First-principles data

| crystal | symmetry | functional | result |
|---|---|---|---|
| Zn3Tl3Al2GaO12 | Cm | WC | electron band mass 0.17 mₑ |
| SrCaSi4 | P2/c | PET-OMAD-S (machine-learned potential) | G_Hill 37.12 GPa; Hill-averaged Young's modulus 91.93 GPa; maximum phonon frequency at Γ (simulation cell) 456.7 1/cm; energy relative to the composition-weighted average of SrSi2 and CaSi2 in their I41/amd forms 4.950 meV per atom; Poisson's ratio from the Hill-averaged bulk and shear moduli 0.238; longitudinal wave velocity of the polycrystalline aggregate 5.845 km s⁻¹ |